Computed values

At the r2SCAN level, CsLu2Zr2N5 in R-3m shows a magnetization M of 0.00 μ_B/atom.
According to r2SCAN+rVV10, TlNb3O8 in P21/m has a magnetization M of 0.00 μ_B/atom.
At the r2SCAN level, Rb2CaCdF6 in P4/mcc shows a magnetization M of 0.00 μ_B/atom.
According to r2SCANh, BiRhTi4Sn14O40 in P-1 has a magnetization M of 0.03 μ_B/atom.
At the revTPSS level, Pd3Au3Zn2Ga2Al2 in P-3m1 shows a magnetization M of 0.00 μ_B/atom.
At the r2SCAN level, Y8O10(O2)F2 in Cm shows a magnetization M of 0.00 μ_B/atom.
According to r2SCAN, WNi8Sb in R-3m has a magnetization M of 0.00 μ_B/atom.
According to r2SCAN, SrBe2N2 in I4/mcm has a magnetization M of 0.00 μ_B/atom.
According to r2SCAN, MgIn2Al6As8Te in Cmc21 has a magnetization M of 0.00 μ_B/atom.
According to r2SCAN, Mo3Ru in Pm-3n has a magnetization M of 0.00 μ_B/atom.
At the r2SCAN level, BeGaVO4 in Pnma (remark: the magnetic order is undecided) shows a magnetization M of 0.00 μ_B/atom.
At the r2SCAN+U level, CaFe16Ge7O32 in Cm (remark: the magnetic order is undecided) shows a magnetization M of 0.00 μ_B/atom.
At the r2SCAN+U+rVV10 level, Cu2SO4 in I41/amd shows a magnetization M of 0.00 μ_B/atom.
According to r2SCAN, V3Pd in P4/nmm has a magnetization M of 0.00 μ_B/atom.
According to r2SCAN+U, Cs8Mo3AsO16 in P-1 has a magnetization M of 0.00 μ_B/atom.
According to r2SCAN+rVV10, RbSc7Ta2B16O2 in P-6m2 has a magnetization M of 0.00 μ_B/atom.
According to r2SCAN+rVV10, LaO in P-3m1 (remark: the magnetic order is undecided) has a magnetization M of 0.07 μ_B/atom.
At the r2SCAN level, RbNi9CuZn8Te2 in I-4m2 (remark: the magnetic order is undecided) shows a magnetization M of 0.05 μ_B/atom.
At the r2SCAN level, Zr20SnSb12N3 in P-31m shows a magnetization M of 0.00 μ_B/atom.
At the r2SCAN level, Sc3Al in Pm-3m (remark: the magnetic order is undecided) shows a magnetization M of 0.44 μ_B/atom.
At the r2SCAN level, LaBi3O4S2 in Pm shows a magnetization M of 0.00 μ_B/atom.
At the HSE06 level, Lu2GaAlO6 in P21/c shows a magnetization M of 0.00 μ_B/atom.
According to r2SCAN, ZnGe2Se3 in Pmmn has a magnetization M of 0.00 μ_B/atom.
At the r2SCAN+rVV10 level, (AsH3)(H2S)3(As4S4)4 in P1 shows a magnetization M of 0.00 μ_B/atom.